First-principles data

- VNb$_{2}$TaN$_{4}$ [P3m1]: MACE-MPA-0 (machine-learned potential) shear modulus (Hill average) 129.8 GPa, Young's modulus (Hill average) 343.8 GPa, elastic constant C11 551.4 GPa, elastic constant C12 215.5 GPa, elastic constant C13 188.4 GPa, elastic constant C33 662.7 GPa
- YIrGa [Pnma], (001) surface, 15.4 Å film: r2SCAN+SOC density of states within about 0.2 eV of the Fermi level 0.629 states/eV per atom
- (11$\bar{2}$0) AlCuTi surface [P$\bar{6}$m2], 8.4 Å thick film: r2SCAN+rVV10 surface energy 2.21 J/m2
- CaCu6Al6 [C2/m], neutral Al vacancy (site 2 of 3), 26-atom cell, from the pure elements: r2SCAN defect formation energy 1.92 eV
- BaMg2CuIn [Fmm2]: LDA (remark: doubtful: the cell's symmetry or starting geometry may have kept it from a lower structure) density of states within about 0.4 eV of the Fermi level 0.726 states/eV per atom
- Pd2AuAl [P4/mmm], Cd substituting for Pd, 1 in 16: PBEsol (remark: doubtful) substitution energy 1.20 eV
- V$_{2}$PdS$_{2}$Se$_{4}$ [C2/m]: optPBE-vdW (remark: doubtful: it includes the strain energy of another functional's geometry) energy of formation -0.62 eV/atom
- ZnAu$_{2}$Mg$_{4}$ [R$\bar{3}$m], aluminum at the zinc position, site fraction 1/7: r2SCAN+SOC density of states within about 0.4 eV of the Fermi level 0.278 states/eV per atom
- Cd$_{5}$MgTe$_{6}$ [R3], vanadium at the cadmium position (site 1 of 3), site fraction 1/10: r2SCAN lattice constant a 8.002 Å, lattice constant c 22.54 Å, mean distance from the doped site to its 4 nearest neighbours 2.740 Å, change in volume per atom -0.852 %
- Cu$_{2}$Ni$_{3}$Ru$_{2}$ [R$\bar{3}$m]: r2SCAN energy of formation 0.15 eV/atom
- (001) Ag$_{6}$Pt$_{5}$ surface [C2/m], 13.3 Å thick film: HSE06 work function 4.74 eV
- ZnCd$_{5}$Mg$_{2}$S$_{8}$ [Cm], neutral magnesium self-interstitial, relative to the pure elements, supercell of 32 atoms: r2SCAN+SOC (remark: doubtful: it includes the strain energy of another functional's geometry) defect formation energy 1.57 eV
- (010) BiScCa$_{2}$O$_{6}$ surface [P2$_{1}$/c], 5.8 Å thick film: PBEsol electron affinity 4.25 eV
- ZnIn6GeN8 [Pm], neutral In vacancy (site 6 of 6), 32-atom cell: r2SCAN mean outward shift of the defect site's first shell of neighbours 0.164 Å, largest shift of a host atom 0.181 Å
- CoCu8 [I4/mmm], (101) surface, 9.7 Å film: r2SCAN net moment 0.22 μB/atom
- LuNbO4 [C2/m]: HSE12 calculated smallest direct gap 5.959 eV
- GaNi$_{2}$Zr$_{2}$Sb [I$\bar{4}$2d]: PBEsol energy of formation -0.76 eV/atom
- La5Ni2Sb [Fmmm], Sn substituting for Sb, 1 in 4: HSE06 (remark: doubtful: it includes the strain energy of another functional's geometry) substitution energy 0.78 eV
- La3RhNi2Sn3, (10-10) film, about 13 Å thick (on the ordered crystal's own axes): PBEsol+SOC work function 2.79 eV
- VMoO5 [P4/n], Fe substituting for V, 1 in 4: N12 (remark: doubtful: the moment doesn't fit the electron count, so bands are partly filled on this k-mesh) net spin moment of the cell 6.821 μB, largest spin moment on one atom 3.673 μB
- Hf2N [Pnnm], (001) surface, 4.8 Å film: HSE06 density of states within about 0.2 eV of the Fermi level 0.661 states/eV per atom
- MoTi$_{4}$Zr$_{2}$N$_{7}$ [P$\bar{1}$], neutral vacancy on the titanium sublattice (site 2 of 2), relative to the pure elements, supercell of 42 atoms: PET-MAD-S 1.6 (machine-learned potential) defect formation energy 2.20 eV
- Ni8Cu3 [C2/m], neutral Cu vacancy (next to 2 Cu and 10 Ni), 33-atom cell, Ni-rich: N12 (remark: doubtful: it includes the strain energy of another functional's geometry) defect formation energy 1.85 eV
- Ca5Ag4Zn [P4/mmm]: r2SCAN calculated band gap 0.00 eV
- ZnIrY [Cmcm], neutral yttrium-on-zinc antisite, supercell size: 36 atoms: PBEsol density of states within about 0.4 eV of the Fermi level 0.487 states/eV per atom
- Rb2CuAuCl6 [I4/mmm]: LDA calculated smallest direct gap 0.795 eV
- GeBi$_{4}$STe$_{6}$ [P$\bar{3}$m1], selenium at the tellurium position (site 3 of 3), site fraction 1/18: r2SCAN+rVV10 substitution energy -0.22 eV
- Au$_{5}$SiSb [P4/mmm], neutral vacancy on the antimony sublattice, relative to the pure elements, supercell of 28 atoms: HSE06 (remark: doubtful: it includes the strain energy of another functional's geometry) defect formation energy 0.58 eV
- InNi$_{2}$Zr$_{2}$ [Cmmm]: r2SCAN lattice constant a 3.929 Å, lattice constant b 13.51 Å, lattice constant c 3.321 Å, density 7.811 g/cm³, mean distance to the nearest neighbour 2.577 Å, shortest distance between two atoms 2.462 Å
- RuZr$_{6}$Si$_{2}$ [P$\bar{6}$2m]: PBEsol bulk modulus 133 GPa
- W3Mo2Ni [Amm2], (010) surface, 6.4 Å film: HSE06 calculated band gap 0.00 eV
- BiCa$_{4}$Te$_{2}$Br [I4/mmm], antimony at the tellurium position, site fraction 1/10: HSE06 (remark: doubtful: the k-mesh, or the interpolation on it, may be too coarse) calculated widest gap near the Fermi level 1.449 eV, net spin moment of the cell 1 μB, largest spin moment on one atom 0.133 μB